Relaxed structures from a DFT study of acac adsorbed on Al-terminated θ-CuAl2(001) precovered with 8.2 O per nm²

They can include metastable forms and reference structures, such as a clean host or a free molecule. Learned potentials proposed many of the starting structures, and made any amorphous part.

A slab (Al80Cu30O15), relaxed in rev-vdW-DF2 with the first 60 atoms held:
125
Lattice="13.5152 0 0 0 13.5152 0 0 0 22.5" pbc="T T F"
Al 2.275 0.068 6
Al 5.474 0.428 6
Al 13.447 2.275 6
Al 3.131 2.635 6
Al 7.681 2.771 6
Al 10.88 3.131 6
Al 5.338 4.978 6
Al 8.537 5.338 6
Al 13.087 5.474 6
Al 2.771 5.834 6
Al 10.744 7.681 6
Al 0.428 8.041 6
Al 4.978 8.177 6
Al 8.177 8.537 6
Al 2.635 10.384 6
Al 5.834 10.744 6
Al 10.384 10.88 6
Al 0.068 11.24 6
Al 8.041 13.087 6
Al 11.24 13.447 6
Cu 0 0 7.218
Cu 9.461 1.352 7.218
Cu 5.406 2.703 7.218
Cu 1.352 4.055 7.218
Cu 10.812 5.406 7.218
Cu 6.758 6.758 7.218
Cu 2.703 8.109 7.218
Cu 12.164 9.461 7.218
Cu 8.109 10.812 7.218
Cu 4.055 12.164 7.218
Al 3.987 0.924 8.435
Al 7.186 1.284 8.435
Al 11.736 1.419 8.435
Al 1.419 1.779 8.435
Al 9.393 3.627 8.435
Al 12.591 3.987 8.435
Al 3.627 4.122 8.435
Al 6.826 4.482 8.435
Al 1.284 6.33 8.435
Al 4.482 6.69 8.435
Al 9.033 6.826 8.435
Al 12.232 7.186 8.435
Al 6.69 9.033 8.435
Al 9.889 9.393 8.435
Al 0.924 9.529 8.435
Al 4.122 9.889 8.435
Al 12.096 11.736 8.435
Al 1.779 12.096 8.435
Al 6.33 12.232 8.435
Al 9.529 12.591 8.435
Cu 0 0 9.653
Cu 9.461 1.352 9.653
Cu 5.406 2.703 9.653
Cu 1.352 4.055 9.653
Cu 10.812 5.406 9.653
Cu 6.758 6.758 9.653
Cu 2.703 8.109 9.653
Cu 12.164 9.461 9.653
Cu 8.109 10.812 9.653
Cu 4.055 12.164 9.653
Al 2.375 0.09 10.823
Al 13.423 2.227 10.788
Al 3.173 2.685 10.831
Al 5.19 5.005 10.767
Al 8.574 5.359 10.799
Al 13.097 5.553 10.773
Al 10.574 7.728 10.793
Al 2.536 10.383 10.796
Al 5.856 10.775 10.792
Al 10.43 10.996 10.774
Al 13.498 11.194 10.805
Al 11.355 0.073 10.87
Al 7.734 2.752 10.9
Al 2.625 5.886 10.92
Al 4.974 8.134 10.88
Al 0.45 8.163 10.859
Al 7.903 13.164 10.869
Al 5.282 0.468 11.02
Al 10.819 3.176 11.022
Al 7.928 8.607 10.974
Cu 1.353 3.889 12.028
Cu 6.689 6.627 12.03
Cu 9.512 1.273 12.093
Cu 4 12.008 12.052
Cu 0.291 13.3 12.066
Cu 5.487 2.734 12.151
Cu 10.971 5.424 12.186
Cu 2.782 8.054 12.227
Cu 12.011 9.434 12.206
Cu 8.21 10.963 12.154
Al 6.907 4.448 13.031
Al 4.283 9.79 13.049
Al 9.857 12.541 13.018
Al 12.36 7.152 13.091
Al 9.639 9.151 13.053
Al 1.341 1.623 13.283
Al 3.549 3.543 13.404
Al 8.938 6.255 13.385
Al 0.835 9.032 13.415
Al 12.683 11.538 13.411
Al 6.208 11.701 13.399
Al 6.951 1.197 13.489
Al 4.5 6.575 13.505
Al 1.933 12.002 13.543
Al 12.461 3.691 13.648
Al 1.596 6.002 13.621
Al 11.642 1.082 13.691
O 0.486 4.606 13.836
Al 4.045 0.306 13.921
Al 6.768 8.327 13.916
O 13.225 1.982 14.002
Al 9.244 2.955 14.038
O 5.856 9.962 14.036
O 3.01 1.897 14.085
O 8.427 4.596 14.087
O 3.298 5.265 14.099
O 0.39 7.344 14.126
O 8.626 7.959 14.135
O 0.75 10.717 14.141
O 11.401 12.743 14.097
O 5.866 13.377 14.198
O 10.98 2.758 14.418
O 8.007 1.907 14.661
O 5.551 7.317 14.679
O 2.888 12.806 14.744

A slab (Al80Cu30O15), relaxed in rev-vdW-DF2 with the first 60 atoms held:
125
Lattice="13.5152 0 0 0 13.5152 0 0 0 22.5" pbc="T T F"
Al 2.275 0.068 6
Al 5.474 0.428 6
Al 13.447 2.275 6
Al 3.131 2.635 6
Al 7.681 2.771 6
Al 10.88 3.131 6
Al 5.338 4.978 6
Al 8.537 5.338 6
Al 13.087 5.474 6
Al 2.771 5.834 6
Al 10.744 7.681 6
Al 0.428 8.041 6
Al 4.978 8.177 6
Al 8.177 8.537 6
Al 2.635 10.384 6
Al 5.834 10.744 6
Al 10.384 10.88 6
Al 0.068 11.24 6
Al 8.041 13.087 6
Al 11.24 13.447 6
Cu 0 0 7.218
Cu 9.461 1.352 7.218
Cu 5.406 2.703 7.218
Cu 1.352 4.055 7.218
Cu 10.812 5.406 7.218
Cu 6.758 6.758 7.218
Cu 2.703 8.109 7.218
Cu 12.164 9.461 7.218
Cu 8.109 10.812 7.218
Cu 4.055 12.164 7.218
Al 3.987 0.924 8.435
Al 7.186 1.284 8.435
Al 11.736 1.419 8.435
Al 1.419 1.779 8.435
Al 9.393 3.627 8.435
Al 12.591 3.987 8.435
Al 3.627 4.122 8.435
Al 6.826 4.482 8.435
Al 1.284 6.33 8.435
Al 4.482 6.69 8.435
Al 9.033 6.826 8.435
Al 12.232 7.186 8.435
Al 6.69 9.033 8.435
Al 9.889 9.393 8.435
Al 0.924 9.529 8.435
Al 4.122 9.889 8.435
Al 12.096 11.736 8.435
Al 1.779 12.096 8.435
Al 6.33 12.232 8.435
Al 9.529 12.591 8.435
Cu 0 0 9.653
Cu 9.461 1.352 9.653
Cu 5.406 2.703 9.653
Cu 1.352 4.055 9.653
Cu 10.812 5.406 9.653
Cu 6.758 6.758 9.653
Cu 2.703 8.109 9.653
Cu 12.164 9.461 9.653
Cu 8.109 10.812 9.653
Cu 4.055 12.164 9.653
Al 4.993 8.265 10.695
Al 2.247 0.035 10.796
Al 13.388 2.276 10.768
Al 3.115 2.589 10.765
Al 8.499 5.377 10.84
Al 2.989 5.735 10.769
Al 10.733 7.659 10.794
Al 8.199 8.566 10.759
Al 5.843 10.824 10.802
Al 10.386 10.89 10.799
Al 5.583 0.379 10.896
Al 7.677 2.748 10.861
Al 0.39 8.027 10.884
Al 2.789 10.351 10.873
Al 8.199 13.06 10.896
Al 11.28 0.019 10.996
Al 10.79 3.205 11.009
Al 5.618 4.882 10.999
Al 13.012 5.378 10.955
Al 0.079 11.121 10.969
Cu 6.695 7.015 12.032
Cu 2.677 7.876 12.04
Cu 8.089 10.79 11.996
Cu 9.437 1.401 12.129
Cu 5.354 2.573 12.135
Cu 1.469 4.15 12.128
Cu 10.644 5.507 12.147
Cu 12.021 9.37 12.106
Cu 4.158 12.173 12.2
Cu 13.479 13.298 12.197
Al 3.531 1.031 13.077
Al 3.674 4.065 13.135
Al 1.882 12.027 13.12
Al 7.202 1.306 13.319
Al 0.864 1.915 13.258
Al 4.767 6.813 13.344
Al 9.863 9.677 13.338
Al 8.761 6.666 13.354
Al 7.087 9.04 13.388
Al 6.34 11.771 13.398
Al 0.984 6.242 13.509
Al 12.092 7.239 13.483
Al 3.901 9.927 13.611
Al 9.013 3.621 13.742
Al 6.439 4.319 13.729
Al 9.252 12.835 13.68
Al 11.978 4.179 13.8
O 3.733 8.156 13.847
Al 11.179 1.651 13.886
O 12.803 2.528 14.012
Al 0.42 9.682 13.974
O 8.05 5.173 14.142
O 0.291 7.896 14.128
O 8.767 8.375 14.101
O 5.727 10.122 14.144
O 2.107 10.433 14.056
O 10.171 11.288 14.119
Al 11.877 12.048 14.078
O 7.412 13.14 14.147
O 4.809 5.168 14.187
O 7.428 2.821 14.317
O 12.868 5.657 14.266
O 10.903 0.038 14.577
O 10.539 3.278 14.6
O 12.976 10.9 14.765

A slab (Al80Cu30O15), relaxed in rev-vdW-DF2 with the first 60 atoms held:
125
Lattice="13.5152 0 0 0 13.5152 0 0 0 22.5" pbc="T T F"
Al 2.275 0.068 6
Al 5.474 0.428 6
Al 13.447 2.275 6
Al 3.131 2.635 6
Al 7.681 2.771 6
Al 10.88 3.131 6
Al 5.338 4.978 6
Al 8.537 5.338 6
Al 13.087 5.474 6
Al 2.771 5.834 6
Al 10.744 7.681 6
Al 0.428 8.041 6
Al 4.978 8.177 6
Al 8.177 8.537 6
Al 2.635 10.384 6
Al 5.834 10.744 6
Al 10.384 10.88 6
Al 0.068 11.24 6
Al 8.041 13.087 6
Al 11.24 13.447 6
Cu 0 0 7.218
Cu 9.461 1.352 7.218
Cu 5.406 2.703 7.218
Cu 1.352 4.055 7.218
Cu 10.812 5.406 7.218
Cu 6.758 6.758 7.218
Cu 2.703 8.109 7.218
Cu 12.164 9.461 7.218
Cu 8.109 10.812 7.218
Cu 4.055 12.164 7.218
Al 3.987 0.924 8.435
Al 7.186 1.284 8.435
Al 11.736 1.419 8.435
Al 1.419 1.779 8.435
Al 9.393 3.627 8.435
Al 12.591 3.987 8.435
Al 3.627 4.122 8.435
Al 6.826 4.482 8.435
Al 1.284 6.33 8.435
Al 4.482 6.69 8.435
Al 9.033 6.826 8.435
Al 12.232 7.186 8.435
Al 6.69 9.033 8.435
Al 9.889 9.393 8.435
Al 0.924 9.529 8.435
Al 4.122 9.889 8.435
Al 12.096 11.736 8.435
Al 1.779 12.096 8.435
Al 6.33 12.232 8.435
Al 9.529 12.591 8.435
Cu 0 0 9.653
Cu 9.461 1.352 9.653
Cu 5.406 2.703 9.653
Cu 1.352 4.055 9.653
Cu 10.812 5.406 9.653
Cu 6.758 6.758 9.653
Cu 2.703 8.109 9.653
Cu 12.164 9.461 9.653
Cu 8.109 10.812 9.653
Cu 4.055 12.164 9.653
Al 2.561 10.394 10.722
Al 10.441 11.024 10.726
Al 2.298 0.061 10.813
Al 3.121 2.595 10.805
Al 5.203 5.018 10.848
Al 8.546 5.351 10.775
Al 10.512 7.751 10.774
Al 0.453 7.981 10.792
Al 5.035 8.199 10.835
Al 5.88 10.83 10.8
Al 13.478 11.2 10.819
Al 7.921 13.16 10.812
Al 11.347 0.137 10.922
Al 5.359 0.48 10.883
Al 13.405 2.222 10.935
Al 7.671 2.74 10.895
Al 13.09 5.3 10.939
Al 10.742 3.17 11.004
Al 2.583 5.864 10.989
Al 7.933 8.652 11.034
Cu 12.169 9.177 12.047
Cu 9.431 1.298 12.067
Cu 10.829 5.534 12.088
Cu 6.743 6.677 12.063
Cu 2.895 8.233 12.122
Cu 8.306 10.982 12.121
Cu 4.036 12.094 12.113
Cu 0.1 13.328 12.083
Cu 1.308 3.841 12.182
Cu 5.492 2.704 12.268
Al 12.487 6.947 13.04
Al 1.722 11.733 12.981
Al 3.586 4.097 13.075
Al 7.042 4.464 13.058
Al 4.367 9.904 13.059
Al 9.837 12.641 13.065
Al 9.749 9.4 13.264
Al 1.51 1.431 13.407
Al 8.957 6.411 13.378
Al 0.935 8.852 13.386
Al 6.365 11.78 13.36
Al 4.522 0.626 13.463
Al 7.324 1.285 13.538
Al 4.373 6.881 13.592
Al 12.478 11.388 13.623
Al 11.981 0.978 13.693
O 11.297 10.061 13.848
Al 9.562 3.093 13.947
Al 6.866 8.461 13.889
O 5.944 10.087 14.039
O 0.647 10.584 14.025
O 8.613 4.694 14.053
Al 1.388 5.564 14.117
O 0.503 7.182 14.084
O 6.189 13.453 14.117
O 3.032 1.127 14.205
O 3.257 5.551 14.227
O 8.723 8.122 14.18
O 11.367 12.798 14.171
O 11.318 2.716 14.289
Al 13.033 3.384 14.297
O 0.035 1.66 14.461
O 5.618 7.48 14.64
O 8.349 2.074 14.692
O 0.306 4.647 15.133

A slab (Al80Cu30O15), relaxed in rev-vdW-DF2 with the first 60 atoms held:
125
Lattice="13.5152 0 0 0 13.5152 0 0 0 22.5" pbc="T T F"
Al 2.275 0.068 6
Al 5.474 0.428 6
Al 13.447 2.275 6
Al 3.131 2.635 6
Al 7.681 2.771 6
Al 10.88 3.131 6
Al 5.338 4.978 6
Al 8.537 5.338 6
Al 13.087 5.474 6
Al 2.771 5.834 6
Al 10.744 7.681 6
Al 0.428 8.041 6
Al 4.978 8.177 6
Al 8.177 8.537 6
Al 2.635 10.384 6
Al 5.834 10.744 6
Al 10.384 10.88 6
Al 0.068 11.24 6
Al 8.041 13.087 6
Al 11.24 13.447 6
Cu 0 0 7.218
Cu 9.461 1.352 7.218
Cu 5.406 2.703 7.218
Cu 1.352 4.055 7.218
Cu 10.812 5.406 7.218
Cu 6.758 6.758 7.218
Cu 2.703 8.109 7.218
Cu 12.164 9.461 7.218
Cu 8.109 10.812 7.218
Cu 4.055 12.164 7.218
Al 3.987 0.924 8.435
Al 7.186 1.284 8.435
Al 11.736 1.419 8.435
Al 1.419 1.779 8.435
Al 9.393 3.627 8.435
Al 12.591 3.987 8.435
Al 3.627 4.122 8.435
Al 6.826 4.482 8.435
Al 1.284 6.33 8.435
Al 4.482 6.69 8.435
Al 9.033 6.826 8.435
Al 12.232 7.186 8.435
Al 6.69 9.033 8.435
Al 9.889 9.393 8.435
Al 0.924 9.529 8.435
Al 4.122 9.889 8.435
Al 12.096 11.736 8.435
Al 1.779 12.096 8.435
Al 6.33 12.232 8.435
Al 9.529 12.591 8.435
Cu 0 0 9.653
Cu 9.461 1.352 9.653
Cu 5.406 2.703 9.653
Cu 1.352 4.055 9.653
Cu 10.812 5.406 9.653
Cu 6.758 6.758 9.653
Cu 2.703 8.109 9.653
Cu 12.164 9.461 9.653
Cu 8.109 10.812 9.653
Cu 4.055 12.164 9.653
Al 5.024 8.33 10.676
Al 0.187 11.161 10.728
Al 2.283 0.024 10.797
Al 13.38 2.282 10.784
Al 3.089 2.558 10.766
Al 8.499 5.372 10.813
Al 8.248 8.553 10.76
Al 2.821 10.362 10.84
Al 5.901 10.86 10.834
Al 10.437 11.043 10.835
Al 8.096 13.053 10.795
Al 5.513 0.377 10.878
Al 7.667 2.783 10.857
Al 12.994 5.404 10.947
Al 2.482 5.911 10.914
Al 10.796 7.603 10.858
Al 0.346 8.071 10.918
Al 11.301 0.136 10.977
Al 10.777 3.15 10.998
Al 5.586 4.868 11.018
O 3.98 5.54 11.962
Cu 6.714 6.924 11.981
Cu 2.485 8.161 12.039
Cu 9.3 1.355 12.108
Cu 5.304 2.549 12.111
Cu 11.981 9.452 12.102
Cu 8.225 10.723 12.125
Cu 0.078 13.262 12.104
Cu 1.323 3.973 12.155
Cu 10.651 5.363 12.163
Cu 4.136 12.122 12.213
Al 3.486 0.972 13.099
Al 3.622 4.036 13.136
Al 9.796 9.056 13.119
Al 1.862 11.809 13.083
Al 6.996 1.133 13.282
Al 0.817 1.781 13.291
Al 4.809 6.602 13.334
Al 8.647 6.312 13.384
Al 7.022 8.86 13.369
Al 6.258 11.615 13.407
Al 12.098 11.848 13.351
Al 9.039 12.686 13.377
Al 0.727 5.811 13.646
Al 3.899 9.743 13.582
Al 11.867 6.906 13.725
O 3.721 7.947 13.725
Al 0.648 9.194 13.657
Al 11.114 1.201 13.778
Al 8.857 3.166 13.872
Al 11.807 3.799 13.859
Al 6.342 4.024 13.861
O 12.687 2.165 14.044
O 12.886 10.392 13.99
O 0.113 7.51 14.132
O 8.594 8.028 14.103
O 5.691 9.956 14.139
O 2.135 10.243 14.102
O 7.26 13.011 14.097
O 8.008 4.798 14.155
O 10.761 12.893 14.197
O 4.832 4.998 14.295
O 7.24 2.496 14.472
O 12.663 5.262 14.451
O 10.42 2.826 14.638

A slab (Al80C5Cu30H7O17), relaxed in rev-vdW-DF2 with the first 60 atoms held:
139
Lattice="13.5152 0 0 0 13.5152 0 0 0 25" pbc="T T F"
Al 2.275 0.068 6
Al 5.474 0.428 6
Al 13.447 2.275 6
Al 3.131 2.635 6
Al 7.681 2.771 6
Al 10.88 3.131 6
Al 5.338 4.978 6
Al 8.537 5.338 6
Al 13.087 5.474 6
Al 2.771 5.834 6
Al 10.744 7.681 6
Al 0.428 8.041 6
Al 4.978 8.177 6
Al 8.177 8.537 6
Al 2.635 10.384 6
Al 5.834 10.744 6
Al 10.384 10.88 6
Al 0.068 11.24 6
Al 8.041 13.087 6
Al 11.24 13.447 6
Cu 0 0 7.218
Cu 9.461 1.352 7.218
Cu 5.406 2.703 7.218
Cu 1.352 4.055 7.218
Cu 10.812 5.406 7.218
Cu 6.758 6.758 7.218
Cu 2.703 8.109 7.218
Cu 12.164 9.461 7.218
Cu 8.109 10.812 7.218
Cu 4.055 12.164 7.218
Al 3.987 0.924 8.435
Al 7.186 1.284 8.435
Al 11.736 1.419 8.435
Al 1.419 1.779 8.435
Al 9.393 3.627 8.435
Al 12.591 3.987 8.435
Al 3.627 4.122 8.435
Al 6.826 4.482 8.435
Al 1.284 6.33 8.435
Al 4.482 6.69 8.435
Al 9.033 6.826 8.435
Al 12.232 7.186 8.435
Al 6.69 9.033 8.435
Al 9.889 9.393 8.435
Al 0.924 9.529 8.435
Al 4.122 9.889 8.435
Al 12.096 11.736 8.435
Al 1.779 12.096 8.435
Al 6.33 12.232 8.435
Al 9.529 12.591 8.435
Cu 0 0 9.653
Cu 9.461 1.352 9.653
Cu 5.406 2.703 9.653
Cu 1.352 4.055 9.653
Cu 10.812 5.406 9.653
Cu 6.758 6.758 9.653
Cu 2.703 8.109 9.653
Cu 12.164 9.461 9.653
Cu 8.109 10.812 9.653
Cu 4.055 12.164 9.653
Al 2.894 5.778 10.74
Al 5.014 8.246 10.719
Al 3.152 2.633 10.807
Al 7.686 2.844 10.81
Al 5.431 4.925 10.787
Al 8.519 5.4 10.831
Al 10.713 7.632 10.817
Al 0.439 8.078 10.831
Al 8.168 8.554 10.827
Al 2.659 10.378 10.827
Al 5.839 10.801 10.801
Al 10.375 10.934 10.825
Al 8.007 13.052 10.812
Al 5.332 0.403 10.927
Al 13.486 2.256 10.855
Al 11.315 0.082 11.011
Al 10.856 3.145 10.957
Al 0.002 11.266 10.973
Al 2.297 13.505 10.957
Al 12.943 5.394 11.057
Cu 2.711 7.996 11.967
Cu 12.197 9.412 12.042
Cu 9.329 1.332 12.128
Cu 5.422 2.606 12.112
Cu 1.43 4.146 12.082
Cu 6.596 6.805 12.069
Cu 8.102 10.773 12.12
Cu 4.016 12.059 12.144
Cu 10.663 5.433 12.226
Cu 0.147 13.456 12.243
Al 7.053 0.973 12.995
Al 1.156 6.396 12.96
Al 4.474 6.558 13.17
Al 9.188 3.579 13.301
Al 6.257 4.522 13.348
Al 9.629 12.559 13.288
Al 0.918 2.094 13.402
Al 3.465 3.564 13.365
Al 8.598 6.409 13.427
Al 7.02 8.86 13.365
Al 6.123 11.59 13.396
Al 3.934 9.742 13.546
Al 9.818 9.413 13.563
Al 0.593 9.345 13.701
Al 3.667 0.525 13.771
Al 11.321 1.543 13.754
O 3.716 7.988 13.846
O 11.336 8.527 13.804
Al 1.506 11.893 13.773
Al 12.122 11.899 13.812
Al 12.073 6.941 13.992
O 2.22 10.183 13.997
O 10.482 11.055 14.016
O 2.65 2.037 14.123
O 7.925 4.691 14.091
O 4.526 4.953 14.068
O 0.315 7.571 14.118
O 5.694 9.919 14.142
O 12.839 2.568 14.181
Al 11.836 4.127 14.221
O 8.573 8.157 14.185
O 6.428 13.215 14.273
O 11.134 13.376 14.315
O 10.423 3.004 14.509
O 13.494 10.976 14.478
O 2.546 12.881 14.959
C 5.219 0.235 15.067
O 12.12 5.583 15.082
H 6.216 2.166 15.311
C 5.763 1.366 15.924
C 3.372 12.329 15.932
C 4.682 12.667 15.944
H 2.184 10.606 16.428
H 4.944 1.823 16.501
H 6.529 1.004 16.633
H 5.315 12.251 16.738
C 2.696 11.445 16.923
H 1.929 12.017 17.471
H 3.422 11.049 17.642

A slab (Al80C5Cu30H7O17), relaxed in rev-vdW-DF2 with the first 60 atoms held:
139
Lattice="13.5152 0 0 0 13.5152 0 0 0 25" pbc="T T F"
Al 2.275 0.068 6
Al 5.474 0.428 6
Al 13.447 2.275 6
Al 3.131 2.635 6
Al 7.681 2.771 6
Al 10.88 3.131 6
Al 5.338 4.978 6
Al 8.537 5.338 6
Al 13.087 5.474 6
Al 2.771 5.834 6
Al 10.744 7.681 6
Al 0.428 8.041 6
Al 4.978 8.177 6
Al 8.177 8.537 6
Al 2.635 10.384 6
Al 5.834 10.744 6
Al 10.384 10.88 6
Al 0.068 11.24 6
Al 8.041 13.087 6
Al 11.24 13.447 6
Cu 0 0 7.218
Cu 9.461 1.352 7.218
Cu 5.406 2.703 7.218
Cu 1.352 4.055 7.218
Cu 10.812 5.406 7.218
Cu 6.758 6.758 7.218
Cu 2.703 8.109 7.218
Cu 12.164 9.461 7.218
Cu 8.109 10.812 7.218
Cu 4.055 12.164 7.218
Al 3.987 0.924 8.435
Al 7.186 1.284 8.435
Al 11.736 1.419 8.435
Al 1.419 1.779 8.435
Al 9.393 3.627 8.435
Al 12.591 3.987 8.435
Al 3.627 4.122 8.435
Al 6.826 4.482 8.435
Al 1.284 6.33 8.435
Al 4.482 6.69 8.435
Al 9.033 6.826 8.435
Al 12.232 7.186 8.435
Al 6.69 9.033 8.435
Al 9.889 9.393 8.435
Al 0.924 9.529 8.435
Al 4.122 9.889 8.435
Al 12.096 11.736 8.435
Al 1.779 12.096 8.435
Al 6.33 12.232 8.435
Al 9.529 12.591 8.435
Cu 0 0 9.653
Cu 9.461 1.352 9.653
Cu 5.406 2.703 9.653
Cu 1.352 4.055 9.653
Cu 10.812 5.406 9.653
Cu 6.758 6.758 9.653
Cu 2.703 8.109 9.653
Cu 12.164 9.461 9.653
Cu 8.109 10.812 9.653
Cu 4.055 12.164 9.653
Al 2.918 5.789 10.699
Al 5.002 8.23 10.726
Al 7.933 13.096 10.729
Al 13.481 2.272 10.832
Al 3.167 2.662 10.83
Al 7.727 2.83 10.85
Al 5.473 4.913 10.802
Al 8.517 5.398 10.835
Al 10.737 7.656 10.8
Al 0.384 8.005 10.812
Al 8.177 8.536 10.803
Al 2.688 10.362 10.824
Al 5.819 10.779 10.791
Al 10.371 10.92 10.77
Al 2.316 0.033 10.938
Al 5.308 0.43 10.947
Al 10.865 3.159 10.964
Al 12.992 5.364 10.989
Al 0.058 11.266 10.952
Al 11.361 0.066 11.109
Cu 2.6 7.914 11.982
Cu 12.188 9.459 12.014
Cu 5.487 2.622 12.128
Cu 1.516 4.261 12.11
Cu 6.612 6.817 12.079
Cu 8.065 10.734 12.08
Cu 4.026 12.082 12.127
Cu 10.667 5.531 12.199
Cu 0.181 13.492 12.208
Cu 9.457 1.337 12.255
Al 7.114 0.961 12.987
Al 9.51 12.457 12.96
Al 4.476 6.563 13.15
Al 1.03 2.091 13.336
Al 3.554 3.593 13.37
Al 9.293 3.636 13.36
Al 6.33 4.564 13.355
Al 8.645 6.494 13.423
Al 7.016 8.87 13.357
Al 6.106 11.585 13.378
Al 3.911 9.732 13.489
Al 0.943 6.092 13.626
Al 12.054 7.158 13.647
Al 9.807 9.624 13.606
Al 0.583 9.523 13.661
Al 1.548 12.004 13.748
Al 3.768 0.571 13.754
Al 12.036 4.175 13.83
O 3.631 7.975 13.784
O 11.337 8.759 13.851
O 0.338 7.789 14.044
O 2.233 10.275 13.964
Al 11.443 1.592 14.092
O 2.731 2.071 14.105
O 12.988 2.638 14.094
O 8 4.745 14.104
O 4.588 4.984 14.086
O 5.663 9.907 14.118
O 10.489 11.345 14.059
Al 12.121 12.177 14.13
O 8.602 8.26 14.172
O 6.485 13.193 14.253
O 10.62 3.204 14.537
O 12.828 5.637 14.459
O 0.002 11.12 14.463
O 2.614 12.949 14.939
O 11.729 0.134 14.952
C 5.297 0.241 15.063
H 6.345 2.146 15.305
C 5.881 1.353 15.919
C 3.416 12.377 15.916
C 4.734 12.685 15.937
H 2.226 10.653 16.395
H 5.081 1.827 16.509
H 6.646 0.967 16.616
H 5.352 12.257 16.737
C 2.71 11.505 16.895
H 1.916 12.078 17.4
H 3.411 11.127 17.649

A slab (Al80C5Cu30H7O17), relaxed in rev-vdW-DF2 with the first 60 atoms held:
139
Lattice="13.5152 0 0 0 13.5152 0 0 0 25" pbc="T T F"
Al 2.275 0.068 6
Al 5.474 0.428 6
Al 13.447 2.275 6
Al 3.131 2.635 6
Al 7.681 2.771 6
Al 10.88 3.131 6
Al 5.338 4.978 6
Al 8.537 5.338 6
Al 13.087 5.474 6
Al 2.771 5.834 6
Al 10.744 7.681 6
Al 0.428 8.041 6
Al 4.978 8.177 6
Al 8.177 8.537 6
Al 2.635 10.384 6
Al 5.834 10.744 6
Al 10.384 10.88 6
Al 0.068 11.24 6
Al 8.041 13.087 6
Al 11.24 13.447 6
Cu 0 0 7.218
Cu 9.461 1.352 7.218
Cu 5.406 2.703 7.218
Cu 1.352 4.055 7.218
Cu 10.812 5.406 7.218
Cu 6.758 6.758 7.218
Cu 2.703 8.109 7.218
Cu 12.164 9.461 7.218
Cu 8.109 10.812 7.218
Cu 4.055 12.164 7.218
Al 3.987 0.924 8.435
Al 7.186 1.284 8.435
Al 11.736 1.419 8.435
Al 1.419 1.779 8.435
Al 9.393 3.627 8.435
Al 12.591 3.987 8.435
Al 3.627 4.122 8.435
Al 6.826 4.482 8.435
Al 1.284 6.33 8.435
Al 4.482 6.69 8.435
Al 9.033 6.826 8.435
Al 12.232 7.186 8.435
Al 6.69 9.033 8.435
Al 9.889 9.393 8.435
Al 0.924 9.529 8.435
Al 4.122 9.889 8.435
Al 12.096 11.736 8.435
Al 1.779 12.096 8.435
Al 6.33 12.232 8.435
Al 9.529 12.591 8.435
Cu 0 0 9.653
Cu 9.461 1.352 9.653
Cu 5.406 2.703 9.653
Cu 1.352 4.055 9.653
Cu 10.812 5.406 9.653
Cu 6.758 6.758 9.653
Cu 2.703 8.109 9.653
Cu 12.164 9.461 9.653
Cu 8.109 10.812 9.653
Cu 4.055 12.164 9.653
Al 2.333 0.155 10.744
Al 5.673 0.334 10.709
Al 8.202 8.474 10.75
Al 13.47 2.302 10.799
Al 7.672 2.788 10.846
Al 8.508 5.383 10.786
Al 0.441 8.085 10.837
Al 4.976 8.239 10.813
Al 5.856 10.833 10.819
Al 3.164 2.801 10.893
Al 13.029 5.405 10.94
Al 10.801 7.641 10.913
Al 2.69 10.44 10.933
Al 10.431 10.883 10.866
Al 11.297 0.125 11.001
Al 10.8 3.146 10.985
Al 5.467 4.833 10.976
Al 2.771 5.892 11.03
Al 8.288 12.941 10.959
Al 13.365 11.258 11.162
Cu 5.415 2.422 12.023
Cu 6.595 6.749 12.036
Cu 8.136 10.608 12.007
Cu 0.139 0.014 12.099
Cu 9.304 1.38 12.087
Cu 1.346 4.136 12.119
Cu 2.825 8.253 12.108
Cu 10.648 5.353 12.152
Cu 4.191 12.283 12.159
Cu 12.129 9.365 12.3
Al 3.693 1.021 13.027
Al 1.838 12.044 13.121
Al 7.069 0.926 13.293
Al 7.159 8.689 13.345
Al 9.836 9.241 13.323
Al 0.821 1.984 13.376
Al 8.605 6.199 13.38
Al 6.217 11.452 13.44
Al 4.72 6.309 13.538
Al 12.136 6.72 13.502
Al 0.878 8.73 13.483
Al 9.047 12.217 13.709
Al 11.124 1.222 13.758
Al 6.264 3.767 13.816
Al 8.781 3.019 13.923
Al 11.665 3.8 13.93
Al 11.618 11.449 13.946
O 2.567 2.006 14.133
O 12.662 2.237 14.072
Al 2.999 3.817 14.125
O 7.917 4.641 14.1
O 0.315 7.137 14.117
O 8.744 7.941 14.078
O 5.933 9.765 14.145
Al 4.192 9.135 14.151
O 7.314 12.796 14.174
O 10.705 13.05 14.223
O 4.696 4.577 14.275
Al 0.784 5.392 14.304
O 9.971 10.721 14.378
O 7.2 2.295 14.511
O 12.522 5.165 14.629
O 10.354 2.761 14.68
O 4.333 7.5 14.714
O 3.479 10.529 14.907
C 2.174 11.056 14.94
O 2.041 4.724 15.25
C 1.214 9.932 15.309
O 12.781 11.249 15.266
C 13.39 10.142 15.635
H 2.914 12.922 15.784
H 1.696 9.114 15.872
H 11.612 8.976 15.964
C 2.152 12.16 16.009
H 1.17 12.649 16.073
C 12.591 9.162 16.436
H 13.124 8.216 16.587
H 2.399 11.722 16.993
H 12.379 9.615 17.419
